Calculated properties

| compound | symmetry | system | functional | remark | result |
|---|---|---|---|---|---|
| monoclinic (P21/c) HfO$_{2}$ where Sc occupies 3.12% of the cation sites and F occupies 1.56% of the anion sites | - | no applied stress, one SQS realization with cell contents Hf$_{31}$ScO$_{63}$F | HSE06 | - | one third of the trace of the static dielectric tensor at fixed strain 16.8; lowest eigenvalue of the clamped static dielectric tensor 14.2; intermediate principal static dielectric constant (strain-clamped) 17.3; maximum principal static dielectric constant, strain-clamped 18.9 |
| oxygen vacancy near the a-Al$_{2}$O$_{3}$/a-InGaZnO$_{4}$ interface | - | 2.4 Å into the amorphous InGaZnO4 from interface 1, total charge +1, reaction: H in the O vacancy → the vacancy + H on a nearby anion | HSE06 + transition-state theory with a kT/h prefactor | one path at one site in one model; the reactants have a lower arrangement; not checked against measurements | base-10 logarithm of the zero-point-corrected forward rate in s⁻¹ at 125 °C -3.0; base-10 logarithm of the zero-point-corrected forward rate in s⁻¹ at 400 °C 3.8 |
| Si$_{0.75}$Ge$_{0.25}$ (001) surface, 2×1 reconstruction, no adsorbates | - | reaction SiH4(g) → SiH3* + H* (dissociative adsorption) at the two atoms of one dimer (bare Si and bare Si), in-plane supercell area 2.41 nm² | RPBE//r2SCAN+rVV10 | not checked against measurements; one random arrangement of the alloy | pre-reaction adsorption energy, negative when bound 0.16 eV; energy change on going from the separated reactants to the product -1.63 eV |
| cyclo[C(CH$_{3}$)CH$_{2}$CH$_{2}$CH$_{2}$CH$_{2}$]_ads → cyclo[C(CH$_{3}$)CH$_{2}$CH$_{2}$CH$_{2}$CH]_ads + H_ads at the iridium (211) surface | - | - | harmonic transition-state theory on r2SCAN+rVV10//rev-vdW-DF2 | the same calculation in rev-vdW-DF2 missed its lab check on barriers | log10 k$_{f}$(200 °C) in s⁻¹ 13.0; log10 k$_{f}$(300 °C) in s⁻¹ 13.1; log10 k$_{f}$(400 °C) in s⁻¹ 13.1; 300 °C reverse rate constant per site at unit coverages, log10(k/s⁻¹) 2.5 |
| NH$_{2}$/H-terminated AlN(10$\bar{1}$0) (one NH$_{2}$ on each top-layer Al, one H on each top-layer N) | - | surface N atom (bonded to 3 H and Al; donating an H bond to F, donating an H bond to N; 0.1 Å above the adsorbate-free surface's top heavy atom) beside reacted HF (split into F (with no bond to the surface) and H (on N)), surface concentration Γ = 1.08 nm⁻² | r2SCAN+rVV10 | other products may be lower | minimum N–H bond length 1.02 Å; length of the longest nitrogen–hydrogen bond 1.08 Å; d_N-Al 1.92 Å; H···A contact length of the donated hydrogen bond (A = N) 1.97 Å; H···A contact length of the donated hydrogen bond (A = F) 1.46 Å |
| amorphous TiO2 | - | reaction Ti-O + NH3 → Ti-NH2 + H-O of one molecule with one Ti-O bond, at one 1.92 Å bond picked for a low transition state, with the attacked Ti bonded to 5 O, and the leaving O to 3 Ti at angles of 105° and 114° to the bond | transition-state theory on r2SCAN+rVV10 | not checked against measurements; a learned potential made the glass; other bonds change too; may be several orders of magnitude too high; the search is unsure in glasses with a metal; includes the molecule's move from another atom, where it may react more easily; the attacked bond doesn't fully break; no tunnelling or back reaction | decadic logarithm of the rate coefficient in s⁻¹ for a molecule in the site neighbouring the bond at 25 °C -5.2 |
| CpMo(CO)2NO/H$_{2}$O thermal ALD process for Mo on Mo(321) | - | doses: 10 Pa for 2 s then 100 Pa for 10 s, with 5 s purges | a mean-field microkinetic model on r2SCAN+rVV10//rev-vdW-DF2 (worse than guessing on published processes) | this model missed its lab check; every site acts as a step edge in the model; the model has no sink for the precursor's carbon, so any that stays limits growth; saturation is unsure, as dense layers rebuild the surface; self-limited growth | net number of Mo atoms deposited per unit area per cycle at 400 °C 4.8 atoms/nm² |
| CaGe$_{2}$ | P6$_{3}$mc, no. 186 | at the r2SCAN equilibrium geometry | PBEsol | - | average carrier speed at the Fermi level 5.38 ×10⁵ m/s |
| baddeleyite (ZrO$_{2}$) | - | pair made of N replacing O and N replacing O, defect charge +3, O site with CN = 3, C1 point symmetry | r2SCAN | - | N–N bond length at the defect 1.172 Å; net integrated spin magnetization 1 Bohr magnetons |
| an isolated pair of neutral Br and Kr atoms | - | lowest electronic state found, spin-unrestricted | scalar-relativistic r2SCAN | - | N$_{α}$ − N$_{β}$ at R = 0.3 Å 1; N$_{α}$ − N$_{β}$ at R = 0.35 Å 1; N$_{α}$ − N$_{β}$ at R = 0.4 Å 3; N$_{α}$ − N$_{β}$ at R = 0.45 Å 1; N$_{α}$ − N$_{β}$ at R = 0.5 Å 1; N$_{α}$ − N$_{β}$ at R = 0.6 Å 3 |
| TiN(111), with a full layer of O in the places of the next N, after adsorbing 6.5 F per nm² | - | 0.93 nm² slab cell | r2SCAN+rVV10 | a rebuilt layer, which a real surface needn't reach | ⟨q$_{Bader}$⟩ before modification, lifted surface Ti bonded to 3 added F 2.09 e; mean Bader charge on the modified surface, lifted Ti bonded to 3 added F 2.43 e; mean bond length before surface treatment for the retained back bonds to oxygen of a lifted surface titanium atom binding 3 added F 1.957 Å; mean intact Ti–O back-bond length after modification for a raised surface Ti atom bound to 3 added F 2.056 Å |
| hydroxylated monoclinic HfO$_{2}$($\bar{1}$11) surface (2.3 terminal OH/nm², 2.3 bridging OH/nm²) | - | N atom (in C9H17HfN2O3; bonded to 2 C and Hf, and to Hf of the surface; one of 2 alike) of the adsorbed product of the step O-Hf(C5H5)(NMe2)2* + O3 → O-Hf(NMe2)2(C5H5O3)* (earlier: HfCp(NMe2)3 binds at O-H and loses NMe2 as HNMe2), surface concentration Γ = 0.76 nm⁻² | HSE06 ΔSCF on r2SCAN+rVV10 geometries | its lab check passed, but had no case like this; the product may have lower forms | BE(N 1s) relative to E$_{vac}$ of the surface prior to adsorption (single-line experimental calibration) 403.16 eV |
| amorphous InGaZnO$_{4}$ generated with a cooling rate of 270 K/ps | - | O atom (bonded to 2 In, 1 Ga and 1 Zn; 3.04 Å from the defect) at interstitial H (charge -1; as a hydroxyl; nearest metals Zn at 2.4 Å, Ga at 2.4 Å, Ga at 2.5 Å, In at 2.7 Å and Zn at 2.7 Å) | r2SCAN | not checked against measurements; a learned potential made the glass; the structure isn't a minimum in HSE06; it may ionize in a larger cell; metals trap two of the electrons, and in HSE06 such forms are almost never as stable as charge +1; without the cell's charged background, about 0.2 eV higher per unit of positive charge; with the core hole its sign may differ | initial-state chemical shift of the O 1s binding energy from its mean in the defect-free film -0.27 eV; initial-state contribution to the O 1s binding energy shift, referenced to the same atom with no defect present -0.03 eV |
| Ru(0001)-(2×2)-O surface (0.25 ML, hcp sites) | - | reaction AlMe3 → AlMe2* + Me* (dissociative adsorption), in-plane supercell area 1.01 nm² | r2SCAN+rVV10 | not checked against measurements | energy change on going from the separated reactants to the product -2.34 eV |
| N dangling bond (backed by three Ga) with added H near the interface of SiO2 on the polar faces of Al0.25Ga0.75N | - | in the Al$_{0.25}$Ga$_{0.75}$N, 1.1 Å away from interface 2 with SiO$_{2}$, nitrogen face (000$\bar{1}$) | r2SCAN | one site in one model; a lower structure may be missing; not checked against measurements | defect passivation energy with a reservoir of H$_{2}$ molecules and a mid-gap Fermi level in Al$_{0.25}$Ga$_{0.75}$N (negative for an exothermic reaction) -2.23 eV |
| amorphous oxide of In and Ga in the atomic ratio 1:2 | - | O atom (bonded to 2 In and 1 Ga; 3.95 Å from the defect) at interstitial H (charge +1; as a hydroxyl; nearest metals Ga at 2.3 Å, In at 2.5 Å, In at 2.5 Å, Ga at 2.7 Å and Ga at 2.9 Å) | r2SCAN | such values missed their lab check; a learned potential made the glass | NQCC C_Q for ¹⁷O 3.23 MHz; asymmetry parameter η of the electric field gradient tensor 0.70 |